Computed values

KGe2N3 (Cmc21) was studied in r²SCAN, of the electrons alone, at long wavelengths, where its birefringence equals 0.112 and its refractive index equals 2.210.